DFT results

crystal & system & theory & remark & result \\
\hline
HF/hydroxylated m-ZrO2(-111), θ(HF) = 6.0 nm⁻², bridging OH before adsorption 4.5 nm⁻² & removal of one surface atom as H2O(g), 1.33 nm^2 surface supercell & RPBE//r2SCAN+rVV10 & not checked against measurements; a rebuilt layer, which a real surface needn't reach; an upper bound & ΔE_rem (minimum over sites found, any ligands supplied by the surface) 0.32 eV \\
the aqueous cleavage of the Ga-O bond of Ga(OH)2(H2O)-OGa(OH)2(H2O) (a cluster model of Ga2O3) by HF & 3 further explicit waters, etchant at 1 mol/L, a path on which the metal first binds the new group & ωB97M-V/SMD//B3LYP-D4 & this method missed its lab check; the change with temperature is unreliable; the metal has fewer neighbors than in many solids, so may react far more easily than its film; the metal may hold too few waters; ωB97M-V's barriers on metals are below measured ones; forms with a further bridge, which can be much lower, were left out & activation free energy at 80 °C (largest rise from the reactants or any earlier minimum) 36.7 kJ/mol; log10 of the Eyring rate constant per bond (s⁻¹) at 80 °C and 1 M etchant 7.4 \\
F_O defect in amorphous InGaZnO4 with a low mass density of 5.53 g cm⁻³ & original local environment of the O site: 2 Zn at 2.07 and 2.17 Å, 2 In at 2.09 and 2.15 Å & HSE06 (relaxed in HSE06) & a learned potential made the glass; not checked against measurements; one site in one model & reaction energy for filling the oxygen vacancy with ½F2 (charge state 0 → +1, Fermi level at the CBM, negative if favorable) -4.06 eV; reaction energy for filling the oxygen vacancy with ½F2 (charge state +2 → +1, Fermi level at the CBM, negative if favorable) -4.43 eV \\
3-atom Al cluster on Ru(0001), with a full layer of H in fcc hollows & most stable structure located, not reacted with the substrate & PBEsol & the same calculation in r2SCAN+rVV10 missed its lab check; rests on an intact structure that is metastable against reacting with the surface & Eb = [n E_adatom/slab − E_cluster/slab − (n − 1) E_slab]/n 0.50 eV; E/atom above the bulk metal 0.21 eV; per-atom atomisation energy of the adsorbed cluster into gas-phase atoms, leaving the clean slab 3.60 eV \\
gaseous pentakis(dimethylamido)niobium (Nb(NMe2)5) & Nb atom (bonded to 5 N), isolated molecule & r2SCAN ΔSCF on r2SCAN+rVV10 geometries & its lab check passed, but lacked some of these elements; its calibration, in a metal, may not carry over; less sure for a transition metal in a compound & EB(Nb 3d5/2) (E_vac = 0, calibrated to one experimental line) 210.15 eV \\
beta-silicon nitride & point defect Ge(N), charge -1, on the N site with 3 Si at 1.73 to 1.74 Å, atom: Si with 3 N at 1.75 to 1.77 Å and 1 Ge at 2.21 Å, 1.8 Å from the defect & r2SCAN & - & ground-state partial charge on silicon from Bader analysis 2.29 e; Si Bader charge variation ΔQ with respect to the perfect lattice -0.82 e \\
gaseous Mg(NCO)2 & name: bis(isocyanato)magnesium & r2SCAN-D4//ωB97X-D3(BJ) & not checked against measurements & vertical ionization energy 9.78 eV; ionization energy (adiabatic) 9.86 eV; EA_v 0.61 eV; EA_ad 1.35 eV; anion vertical electron detachment energy (VEDE) 2.18 eV \\
the reaction cyclo[C(CH3)(SiCl2)CHCHCHCH]* → cyclo[C(CH3)(SiCl)CHCHCHCH]* + Cl* on Si-terminated PtSi(011) (axes b < a < c) & - & harmonic transition-state theory on rev-vdW-DF2 & this method missed its lab check on barriers & log10 k_fwd (s⁻¹) at 200 °C 7.9; log10 k_fwd (s⁻¹) at 300 °C 8.8; log10 k_fwd (s⁻¹) at 400 °C 9.5 \\